Calculated properties

Task: estimate the r2SCAN result for AlAu2Sr2 (Fdd2, orthorhombic).
Answer: mean Bader atomic volume of strontium 21.2 Å3, mean Bader atomic volume of gold 36.5 Å3 and mean Bader atomic volume of aluminum 18.4 Å3

Q: What does HSE06 give for Cs2PaCl6 (P-3m1)?
A: The theoretical minimum direct energy gap is 3.39 eV.

Q: What does r2SCAN give for La3O12Sc4Y (Pm, monoclinic)?
A: The nearest-neighbour Sc–O distance is 2.08 Å, the nearest-neighbour Y–O distance is 2.26 Å and the nearest-neighbour La–O distance is 2.36 Å.

Task: estimate the r2SCAN result for Al2CuRh4Sc (P4/mmm, tetragonal).
Answer: ρλ product along the least favorable axis 17.6 ×10⁻¹⁶ Ω m²